Calculated properties

At the r2SCAN level, the (110) surface of Ir3Ni [P4/mmm] (3.8 Å film) shows a density of states within about 0.2 eV of the Fermi energy of 1.775 states/eV per atom.
According to PBEsol, In3GdYb2 [P-3m1, trigonal] has a ΔHf of -0.52 eV atom⁻¹.
At the HSEsol level, the (100) surface plane of InRh3Mg2 [Cmmm, orthorhombic] (11.0 Å thick film) shows a density of states within about 0.2 eV of the Fermi energy of 0.357 states/eV per atom.
At the r2SCAN+rVV10 level, the (010) surface plane of NiCo [Pnma, orthorhombic] (7.9 Å thick film) shows a density of states within about 0.2 eV of the Fermi energy of 0.782 states/eV per atom, a spin polarization P close to the Fermi level of -62.43 % and a largest single-site spin moment (m_max) of 2.050 μ_B.
At the LDA level, the (100) surface plane of GaZnCa6 [I4/mmm, tetragonal] (13.1 Å thick film) shows a theoretical electronic band gap of 0.00 eV.
At the r2SCAN level, neutral V_Cu in Zn4Cu2Mg [I4/mmm, tetragonal] (28-atom cell, chemical potentials of the pure elements) shows a formation energy of 1.11 eV.
According to r2SCAN, the (11-20) surface plane of InCuO3 [R3m, rhombohedral] (10.2 Å thick film) (remark: doubtful: the cells may differ in a second way, such as a distortion that only some of them made, so their differences needn't come from the stated change) has an electron affinity of 5.73 eV.
According to HSEsol, neutral Mo_Ir (site 2 of 3) in Ir5CrMo2 [Amm2, orthorhombic] (calculated in a cell of 32 atoms) has a density of states within about 0.4 eV of the Fermi energy of 0.497 states/eV per atom.
At the WC level, the (010) surface plane of WV9 [P2_1/m, monoclinic] (8.4 Å thick film) shows a density of states within about 0.2 eV of the Fermi energy of 1.460 states/eV per atom.
At the PBEsol level, the (11-20) surface of RbNaPb2As2 [P3m1] (6.4 Å film) shows a valence band maximum below the vacuum level of 3.55 eV.
At the PBEsol level, Hg substituting for Au in Y6AuAg5 [P2/m] (1 in 4) shows a substitutional energy of 0.54 eV.
According to r2SCAN+D3(BJ), a sheet of BSe [P-3m1] (1 layer) has a valence band maximum below the vacuum level of 5.88 eV.
According to HSE06, the (100) surface plane of Ti3ZrGe2 [I4mm, tetragonal] (3.7 Å thick film) (remark: doubtful: it includes the strain energy of another functional's geometry) has a surface energy σ of 2.09 J/m².
According to PBEsol, the (110) surface of TiW4 [I4/m] (19.9 Å film) has a density of states within about 0.2 eV of the Fermi energy of 0.709 states/eV per atom.
At the PET-OMat-S (machine-learned potential) level, neutral V_In in InSc4S2 [Cmcm, orthorhombic] (28-atom cell, chemical potentials of the pure elements) shows a formation energy of 2.15 eV.
At the HSE06 level, the (001) surface plane of AlGa5Mg6 [Immm, orthorhombic] (12.8 Å thick film) (remark: doubtful: it includes the strain energy of another functional's geometry) shows a surface energy σ of 0.69 J/m².
According to r2SCAN, Sc3TeSe [P2_1/m, monoclinic] has a V/N of 22.7 Å^3/atom.
According to PBEsol, Ag_Ir in Ir2Mg2Si [C2/m, monoclinic] (substituted fraction x = 1/12) has a substitutional energy of 1.63 eV.
At the TM level, the (001) surface plane of InHBr [C2/m, monoclinic] (13.4 Å thick film) (remark: doubtful: it includes the strain energy of another functional's geometry) shows a surface energy σ of 0.12 J/m².
At the PBEsol level, SnVO4 [I4_1md, tetragonal] shows an isotropic aggregate VS of 3.960 km s⁻¹ and a θD from the mean sound velocity of 594.1 K.
At the r2SCAN+D3(BJ) level, a free-standing 2D crystal of Sn2TaSSe5 [Cm, monoclinic] (1 layer thick) (remark: doubtful) shows a work function of 5.34 eV.
According to HSE06, Sc4ZnC2Bi [P-6m2, hexagonal] has a density of states within about 0.4 eV of the Fermi energy of 0.399 states/eV per atom.
According to MACE-MPA-0 (machine-learned potential), ZnPtSr2 [P2_1/m, monoclinic] has a ΔHf of -0.61 eV atom⁻¹.
At the PBEsol level, the (110) surface plane of AlMnCrTi [F-43m, cubic] (8.4 Å thick film) shows a density of states within about 0.2 eV of the Fermi energy of 1.017 states/eV per atom, a spin polarization P close to the Fermi level of -20.09 % and a largest single-site spin moment (m_max) of 2.690 μ_B.